Within r2SCAN meta-GGA, ScTi3N5 (scandium titanium nitride) in P-1 is found to have a density ρ of 4.38 g/cc, a decomposition energy ΔEd (compound minus competing phases) of 55 meV/atom and a cohesive energy of 6.43 eV atom⁻¹. HfNi4As4 in P-6m2 was studied in r2SCAN+rVV10, where its density ρ equals 8.96 g/cc, its decomposition energy ΔEd (compound minus competing phases) equals 94 meV/atom, its cohesive energy equals 4.72 eV atom⁻¹ and its density of states at the Fermi energy equals 0.48 per eV per atom. Within r2SCAN meta-GGA, Ni5B3 (nickel boride) in C2/m is found to have a density ρ of 7.95 g/cc, a decomposition energy ΔEd (compound minus competing phases) of 1 meV/atom, a cohesive energy of 5.51 eV atom⁻¹ and a density of states at the Fermi energy of 0.41 per eV per atom. Zn3HfPN5 in Pna2_1 was studied in r2SCAN+rVV10, where its density ρ equals 6.89 g/cc, its decomposition energy ΔEd (compound minus competing phases) equals 30 meV/atom and its cohesive energy equals 4.75 eV atom⁻¹. Within r2SCAN+rVV10, LuY3Cu4Ge2Si2 in Cmcm is found to have a density ρ of 6.76 g/cc, a decomposition energy ΔEd (compound minus competing phases) of 5 meV/atom, a cohesive energy of 5.07 eV atom⁻¹ and a density of states at the Fermi energy of 0.34 per eV per atom. CaSc2O4 in Cmcm was studied in r2SCAN meta-GGA, where its density ρ equals 3.89 g/cc, its decomposition energy ΔEd (compound minus competing phases) equals 16 meV/atom and its cohesive energy equals 6.75 eV atom⁻¹. When CaSc2O4 (Pnma) is measured, the density is 3.89 g/cm³. PtRh2Se5 (platinum rhodium selenide) in C2/c was studied in r2SCAN+rVV10, where its density ρ equals 8.68 g/cc, its decomposition energy ΔEd (compound minus competing phases) equals 102 meV/atom, its cohesive energy equals 4.30 eV atom⁻¹ and its density of states at the Fermi energy equals 0.41 per eV per atom. Ga2RuOS2 in P21/c was studied in r2SCAN+rVV10, where its density ρ equals 5.15 g/cc, its decomposition energy ΔEd (compound minus competing phases) equals 252 meV/atom and its cohesive energy equals 4.47 eV atom⁻¹. Within r2SCAN+U, NiFe2O4 in Cm is found to have a density ρ of 5.33 g/cc and a decomposition energy ΔEd (compound minus competing phases) of 46 meV/atom. When NiFe2O4 (trevorite, Fd-3m) is measured, the density is 5.165 g/cm³ (natural mineral, minor Fe, Mg and silica impurity). Ga2AlB3 in P21/m was studied in r2SCAN meta-GGA, where its density ρ equals 4.58 g/cc, its decomposition energy ΔEd (compound minus competing phases) equals 112 meV/atom, its cohesive energy equals 4.57 eV atom⁻¹ and its density of states at the Fermi energy equals 0.24 per eV per atom. Cd3In2S6 (cadmium indium sulfide) in R3 was studied in r2SCAN+rVV10, where its density ρ equals 4.46 g/cc, its decomposition energy ΔEd (compound minus competing phases) equals 60 meV/atom and its cohesive energy equals 3.27 eV atom⁻¹. AgPtAuO2 (silver platinum gold oxide) in Cmc2_1 was studied in r2SCAN meta-GGA, where its density ρ equals 13.04 g/cc, its decomposition energy ΔEd (compound minus competing phases) equals 44 meV/atom, its cohesive energy equals 3.90 eV atom⁻¹ and its density of states at the Fermi energy equals 0.17 per eV per atom. ZnNi2GeO5 in C2/c was studied in r2SCAN+U, where its density ρ equals 6.13 g/cc and its decomposition energy ΔEd (compound minus competing phases) equals 52 meV/atom. Cu4MnTiO6 (copper manganese titanium oxide) in Cm was studied in r2SCAN+U, where its density ρ equals 5.32 g/cc and its decomposition energy ΔEd (compound minus competing phases) equals 27 meV/atom. Within r2SCAN+U, NiMn2TeO6 in R3 is found to have a density ρ of 5.74 g/cc. Co3FeF12 (cobalt iron fluoride) in P-1 was studied in r2SCAN+U, where its density ρ equals 3.30 g/cc and its decomposition energy ΔEd (compound minus competing phases) equals 19 meV/atom.